First-principles data

tetragonal MoSi<sub>2</sub>Zr<sub>2</sub> (P4/mbm), point defect C<sub>Si</sub>, 1 in 12 / r2SCAN / substitution energy 2.0 eV
Y2RhNi3Ga4 (C222), Co substituting for Ni (4-fold site), 1 in 9 / r2SCAN / substitution energy 0.6 eV
In6Al2P5As3 (P1), Sn substituting for P (site 3 of 5), 1 in 10 / PET-OMat-S (machine-learned potential) / substitution energy 1.5 eV
La2AsSe (P4/mmm), Te substituting for Se, 1 in 8 / r2SCAN / substitution energy 1.1 eV
orthorhombic Mg<sub>2</sub>O<sub>7</sub>Zn<sub>5</sub> (Imm2), point defect Cu<sub>Zn</sub> (site 1 of 3), 1 in 10 / r²SCAN+D3(BJ) / substitution energy 2.6 eV
Y2RhSi3 (P63/mmc), Lu substituting for Y (next to 12 Si), 1 in 8 / r2SCAN / substitution energy 0.3 eV
Ga3AlN3P (Pm), O substituting for N (site 1 of 3), 1 in 12 / r2SCAN / substitution energy -1.0 eV
YHfCo4 (F-43m), Ca substituting for Y, 1 in 4 / r2SCAN / substitution energy 1.1 eV
tetragonal FeIr<sub>6</sub>Ru (P4/mmm), point defect Co<sub>Fe</sub>, 1 in 4 / MACE-MPA-0 (machine-learned potential) / substitution energy 0.3 eV
monoclinic Lu<sub>2</sub>O<sub>3</sub> (C2/m), point defect P<sub>O</sub> (site 2 of 5), 1 in 18 / SevenNet-l3i5 (machine-learned potential) / substitution energy 6.8 eV
orthorhombic MgGeN2 (Pna21), Cd substituting for Ge, 1 in 8 / PBEsol / substitution energy 5.6 eV
monoclinic Cs<sub>2</sub>Sb<sub>2</sub>Sn (C2/c), point defect Bi<sub>Sb</sub>, 1 in 12 / MACE-MPA-0 (machine-learned potential) / substitution energy 0.2 eV
trigonal Hf<sub>2</sub>Se<sub>8</sub>SnZr (P3m1), point defect In<sub>Sn</sub>, 1 in 4 / r²SCAN+D3(BJ) / substitution energy 0.3 eV
Sn2GeSi (I212121), Sb substituting for Sn (next to 2 Ge and 2 Sn), 1 in 16 / HSE06 (remark: doubtful: it includes the strain energy of another functional's geometry) / substitution energy 0.5 eV
tetragonal CeNi<sub>9</sub>Si<sub>2</sub> (I4<sub>1</sub>/amd), point defect Pt<sub>Ni</sub> (12-fold site), 1 in 18 / HSE06 / substitution energy -0.8 eV
tetragonal Mo<sub>5</sub>V<sub>3</sub> (P4/mmm), point defect Ti<sub>V</sub> (site 1 of 2), 1 in 12 / PBEsol / substitution energy 0.0 eV
orthorhombic Br<sub>3</sub>PbTl (Cmcm), point defect S<sub>Br</sub> (2-fold site), 1 in 18 / r²SCAN+rVV10 (remark: doubtful: it includes the strain energy of another functional's geometry) / substitution energy 2.5 eV
PdAl3 (P21/m), Zn substituting for Al (3-fold site), 1 in 36 / vdW-DF2 (remark: doubtful: it includes the strain energy of another functional's geometry) / substitution energy 0.1 eV
monoclinic Al<sub>3</sub>Ga<sub>2</sub>InSb<sub>6</sub> (Pm), point defect Zn<sub>Ga</sub> (site 1 of 2), 1 in 8 / HSE06 (remark: doubtful: it includes the strain energy of another functional's geometry) / substitution energy 0.7 eV
TiMoCu (P4/nmm), Ta substituting for Ti, 1 in 8 / HSE06 / substitution energy 0.4 eV
triclinic Ga<sub>5</sub>In<sub>4</sub>Zn (P1), point defect Li<sub>Ga</sub> (site 1 of 5), 1 in 15 / HSE06 / substitution energy -0.5 eV
SrCa2Pt9 (R-3m), Ta substituting for Sr, 1 in 4 / r2SCAN / substitution energy 2.5 eV
cubic Cu<sub>4</sub>RhSc (F-43m), point defect Hf<sub>Sc</sub>, 1 in 4 / TM (remark: doubtful: the cell isn't fully relaxed) / substitution energy -0.1 eV
Ga4AlN3P2 (C2), In substituting for Ga (4-fold site), 1 in 12 / PET-OMat-S (machine-learned potential) / substitution energy 1.0 eV